According to HSE06, rhombohedral Bi6O12Os (R-3) has a calculated smallest valence-to-conduction band separation at the same k-point of 1.06 eV.
According to HSE06, monoclinic C16H17ClO2Sn (Cc) has a calculated smallest valence-to-conduction band separation at the same k-point of 5.45 eV, a calculated band gap including spin-orbit coupling of 5.42 eV and a calculated minimum vertical band gap in the presence of SOC of 5.44 eV.